DFT results

Bi₂ZrTiO₇ in #76 was studied in HSEsol, where its magnetization M equals 0.00 μB/atom. Within Boltzmann equation in PET-MAD, on a structure that the potential relaxed and DFT didn't, La₃SbO₃ in #15 (temperature: 300) is found to have an average lattice thermal conductivity at room temperature from the Boltzmann transport equation with a machine-learned potential of 2.90 W/(m K), a lattice thermal conductivity (LTC) along the highest-LTC direction, MLFF-based BTE, 300 K of 3.71 W/(m K), a lattice thermal conductivity along the least conductive direction at room temperature (BTE, machine-learned potential) of 1.55 W/(m K), a highest-to-lowest directional ratio of lattice thermal conductivity κl at room temperature obtained by solving the BTE with a machine learning potential (MLP) of 2.40, a Tr(κL)/3 of the isotope-pure crystal at room temperature from the phonon Boltzmann equation with an ML interatomic potential of 2.91 W/(m K) and a MLIP-BTE average phonon linewidth normalized by frequency at room temperature of 1.79 %. Pb₄Sn₂TaSbO₁₃ in #5 (temperature: 300) was studied in Boltzmann equation in r2SCAN, where its BTE-calculated mean phonon thermal conductivity κph at room temperature using the r²SCAN functional equals 0.94 W/(m K), its r2SCAN BTE phonon thermal conductivity κph in the direction of poorest heat conduction at room temperature equals 0.91 W/(m K), its κph anisotropy ratio (max/min, 300 K, r2SCAN-BTE) equals 1.09, its r2SCAN Boltzmann-equation mean phonon linewidth relative to frequency at room temperature equals 6.84 % and its fraction of the phonon thermal conductivity carried by interband tunneling at room temperature (r2SCAN BTE) equals 72.11 %. Within r2SCAN+rVV10, Mg₂Ti₆Zn in #69 is found to have a calculated density of 4.19 g cm⁻³, an E_coh per atom of 3.88 eV/atom and a total density of states (TDOS) at EF of 0.547 per eV per atom. Ti₂V₃C₅ in #12 was studied in r²SCAN, where its calculated density equals 5.48 g cm⁻³, its E_compound − E_competing phases equals 39 meV/atom, its E_coh per atom equals 6.86 eV/atom and its total density of states (TDOS) at EF equals 0.39 per eV per atom. Within r²SCAN, Ba8PtHf7O24 in P-3m1 is found to have a magnetization M of 0.00 μB/atom. Within HSE, Na2NiSi17 in Imma is found to have a magnetization M of 0.00 μB/atom. Within r2SCAN+U, caesium tetramolybdate (Cs₂Mo₄O₁₃) in #173 is found to have a bulk elastic modulus of 26 GPa. Within r²SCAN, the (111) surface of Hf2Ni in Fd-3m (no spin) is found to have a vacuum work function of 3.27 eV. Within r²SCAN, LiLuFeH6 in F-43m is found to have a magnetization M of 0.00 μB/atom. LuAgMg4S6 in Fddd was studied in r²SCAN, where its atomic volume equals 18.6 Å³ per atom. Within r²SCAN, a (401̄)-oriented surface of Zn₂Sn₂AsP₃ in #5 is found to have a γ_surf of 0.85 J/m². Within r²SCAN, a (112̄0)-oriented surface of Sr₆ScAl(BO₃)₆ in #148 is found to have a γ_surf of 1.05 J/m². Within r²SCAN, Li₂ZnSeS in #156 is found to have a highest piezoelectric coupling k² for thickness-longitudinal vibration of 14.2 %, a maximum longitudinal piezoelectric constant e33 of 0.88 C/m2, a hydrostatic charge constant (dh) of 11.4 pC/N and a minimum principal converse piezoelectric coefficient d with the field along the polar axis of -0.7 pC/N. delafossite silver gallium oxide in #166 was studied in r2SCAN+rVV10, where its shear modulus G equals 48 GPa and its elastic modulus (E) equals 132 GPa. Within HSE06+D3, CdZnIn₄Sn₂As₈ in #111 is found to have a formation enthalpy of -0.22 eV/atom.